r2SCAN with HSE06 band edges run on Mo2C on Ge(111) (remark: this method failed its lab check) finished: n-SBH = 0.58 eV, p-SBH = 0.07 eV
r2SCAN with HSE06 band edges run on Ag3Sb on 4H-SiC(000-1) (remark: this method failed its lab check) finished: n-SBH = 2.84 eV, p-SBH = 0.30 eV
r2SCAN+rVV10 with HSE06 band edges run on Nb5Se4 (100) (I4/m) deposited on Ca3GeO (121) (Imma) (remark: this method failed a lab check: a barrier's change between two metals on one substrate) finished: n-SBH = 0.96 eV, p-SBH = -0.35 eV
r2SCAN+rVV10 with HSE06 band edges run on Ta(110) on Ti-ended PbTiO3(100) (tetragonal perovskite structure) finished: n-SBH = 0.14 eV
r2SCAN+rVV10 with HSE06 band edges run on Sb (0001) (R-3m) deposited on Mg2Si (111) (Fm-3m) (remark: this method failed a lab check: a barrier's change between two metals on one substrate) finished: n-SBH = 0.46 eV, p-SBH = 0.08 eV
r2SCAN with HSE06 band edges run on 4H-SiC (000-1) contacted by NbPd3 (remark: this method failed its lab check) finished: n-SBH = 1.17 eV, p-SBH = 1.97 eV
r2SCAN with HSE06 band edges run on GaP (001) contacted by TaSi2 (remark: this method failed a lab check: a barrier's change between two contacts on one III–V crystal; this method failed a lab check: a barrier's change between two nitrides or other such compounds on Si or Ge) finished: n-SBH = 1.32 eV, p-SBH = 0.91 eV
r2SCAN+rVV10 with HSE06 band edges run on Pnnm PtGe2(110) on F-43m LiAlSi(110) (remark: this method failed a lab check: a barrier's change between two metals on one substrate) finished: n-SBH = 0.22 eV, p-SBH = 0.25 eV
r2SCAN+rVV10 with HSE06 band edges run on AgMg(110) on ZnTiO3(0001) (ilmenite structure) finished: n-SBH = 0.84 eV
r2SCAN+rVV10 with HSE06 band edges run on NbAs (001) (I41md) deposited on CaZn2As2 (0001) (P-3m1) (remark: this method failed a lab check: a barrier's change between two metals on one substrate) finished: n-SBH = 0.64 eV, p-SBH = 0.57 eV
r2SCAN with HSE06 band edges run on 3C-SiC (110) contacted by LaC2 (remark: this method failed its lab check) finished: n-SBH = 0.69 eV, p-SBH = 1.53 eV
r2SCAN+rVV10 with HSE06 band edges run on Ag (111) (Fm-3m) deposited on YPO4 (110) (I41/amd) (remark: this method failed a lab check: a barrier's change between two metals on one substrate) finished: n-SBH = 3.27 eV, p-SBH = 4.60 eV